First-principles data

formula; space group; theory; remark; formation energy per atom [eV atom⁻¹]
AgHg; P213; PET-OMAD-S (machine-learned potential); -; 0.04
LiAg2; Fd-3m; r2SCAN+D4; doubtful: it includes the strain energy of another functional's geometry; -0.02